Task: estimate the DFT-r2SCAN result for the (112̄0) surface of EuPdP (europium palladium phosphide) (P6₃/mmc) (4.1 Å film).
Answer: theoretical band gap 0.00 eV

Q: What does DFT-r2SCAN give for a Zn_Ga center in TlGaF₆ (thallium gallium fluoride) (R3̄) (1 in 4)?
A: The lattice constant a is 5.114 Å, the lattice constant c is 14.18 Å, the mean distance from the doped site to its 6 nearest neighbours is 1.935 Å and the change in volume per atom is 0.419 %.

Q: What does DFT-HSE06 give for the (010) surface of Cs2TeO2F4 (C2/m) (6.3 Å film)?
A: The theoretical smallest direct gap is 5.297 eV.

Task: estimate the PET-MAD-S 1.6 (machine-learned potential) result for Al₄InCd₃Sc₄Ag₄ (Immm).
Answer: transverse speed of sound in a polycrystal 2.313 km/s and elastic Debye temperature 287.1 K

Q: What does DFT (LDA) give for Al₂Cu₂Se₂TeS (P1)?
A: The hole mass (harmonic mean over directions) is 0.343 m_e.

Task: estimate the DFT-r2SCAN result for Fr₃Bi intermetallic (I4/mmm).
Answer: volume 55.2 Å³ per atom

Q: What does DFT-r2SCAN give for Ta₃W₄Mo intermetallic (R3)?
A: The lattice constant a is 7.248 Å and the lattice constant c is 8.887 Å.

Q: What does DFT (LDA) give for TiRb₂Br₄I₂ (C2/m) (remark: doubtful: it includes the strain energy of another functional's geometry)?
A: The energy of formation is -1.64 eV per atom.

Q: What does HISS give for the (101) surface of BaMn2Ge2 (I4/mmm) (7.7 Å film)?
A: The theoretical band gap is 0.00 eV.

Q: What does DFT-PBEsol give for an I_Te center in a sheet of Ga₂S₂Te (1 in 12)?
A: The work function is 5.38 eV.

Task: estimate the SevenNet-0 (machine-learned potential) result for the (112̄0) surface of Mg₂CdZn₂Se₅ (magnesium cadmium zinc selenide) (R3m) (6.2 Å film).
Answer: surface energy 0.39 J/m²

Q: What does DFT-r2SCAN give for cobalt digermanide (C2/m)?
A: The density of states within about 0.2 eV of the Fermi level is 0.459 states/eV per atom.

Task: estimate the DFT-r2SCAN result for a Mg_Zn center in Ni₆Zn₂N (nickel zinc nitride) (P4/mmm) (1 in 8).
Answer: density of states within about 0.4 eV of the Fermi level 0.715 states/eV per atom

Q: What does DFT-HSE06 give for an Oᵢ⁰ center in MnPt₇ intermetallic (I4/mmm) (32-atom cell) (remark: doubtful)?
A: The net spin moment of the cell is 4.966 μB.

Task: estimate the DFT-r2SCAN result for an In_Ga center in Al₂Ga₂AsSb₃ (P4̄m2) (1 in 8).
Answer: substitution energy 0.04 eV

Q: What does DFT-r2SCAN give for the (112̄0) surface of BaCu₂Si (barium copper silicide) (P6₃/mmc) (10.3 Å film)?
A: The mean distance to the nearest neighbour is 2.575 Å, the distance between the film's outermost nuclei is 9.577 Å and the shortest distance between two atoms is 2.364 Å.

Q: What does DFT-r2SCAN give for Al₂Rb₂Se₃S (P1)?
A: The volume is 31.2 Å³ per atom.

Task: estimate the DFT-r2SCAN result for the (100) surface of WPtAu (P4/nmm) (9.7 Å film).
Answer: mean distance to the nearest neighbour 2.677 Å, distance between the film's outermost nuclei 8.296 Å and shortest distance between two atoms 2.570 Å

Q: What does SevenNet-0 (machine-learned potential) give for M-yttrium orthoniobate?
A: The bulk modulus is 130 GPa.

Task: estimate the DFT-r2SCAN result for a Cu_Ni center (4-fold site) in Sr₂PtNi₃Ge₄ (strontium platinum nickel germanide) (C222) (1 in 9).
Answer: density of states within about 0.4 eV of the Fermi level 0.518 states/eV per atom

Task: estimate the DFT-r2SCAN result for a free-standing 2D crystal of HfSTe.
Answer: lattice constant a 3.834 Å, lattice constant b 6.582 Å, mean distance to the nearest neighbour 2.650 Å, height between the outermost atoms 3.626 Å and mean distance from Te to its 3 nearest neighbours 2.902 Å

Task: estimate the MACE-MPA-0 (machine-learned potential) result for O substituting for C in Ti3AlC2 (P63/mmc) (1 in 16).
Answer: substitution energy -3.23 eV

Task: estimate the PET-OMAD-S (machine-learned potential) result for AgZn₂MgCu₁₄Ca₆ (R3m).
Answer: energy of formation -0.13 eV per atom

Task: estimate the DFT-HSE06 result for In substituting for Sn in Au5Sn (R32) (1 in 4).
Answer: density of states within about 0.4 eV of the Fermi level 0.237 states/eV per atom

Q: What does HISS give for D019 Ir₃Mo?
A: The density of states within about 0.4 eV of the Fermi level is 0.453 states/eV per atom.

Q: What does DFT-HSE06 give for Ti₂Mo₂HfS₅Se₅ (Cm) (remark: doubtful: it includes the strain energy of another functional's geometry)?
A: The energy of mixing from Hf3Ti2S5Se5 and Mo3Ti2S5Se5 in the Cm structure is 59.95 meV/atom.

Q: What does DFT-PBEsol give for an Oᵢ⁰ center in Nb₅S₂ (niobium sulfide) (I4/mmm) (35-atom cell, Nb-rich)?
A: The defect formation energy is -2.90 eV.

Task: estimate the DFT-HSE06 result for Ra₂AsI (112̄0) (R3̄m) (7.4 Å film).
Answer: theoretical smallest direct gap 0.777 eV

Q: What does HSE06+BSE give for CsRb₂ScF₆ (cesium rubidium scandium fluoride) (Fm3̄m)?
A: The binding energy of the lowest direct exciton is 1.997 eV, the energy of the lowest bright exciton is 5.955 eV and the refractive index at 589 nm with excitons is 1.544.

Q: What does DFT-PBEsol give for a P_C center in dititanium carbide (R3̄m) (1 in 12) (remark: doubtful: it relaxed to a cell whose proportions differ from the given one's by over 8%)?
A: The density of states within about 0.4 eV of the Fermi level is 0.648 states/eV per atom.

Task: estimate the DFT-HSE06 result for a Zr_Ti center in TiNbGaAl intermetallic (Pmmm) (1 in 8).
Answer: density of states within about 0.4 eV of the Fermi level 0.413 states/eV per atom

Task: estimate the DFT-HSE06 result for a V_Pb⁰ center in RbPbAs (rubidium lead arsenide) (P6₃mc) (24-atom cell).
Answer: theoretical gap between filled and empty levels 0.000 eV, net spin moment of the cell 2 μB and largest spin moment on one atom 0.440 μB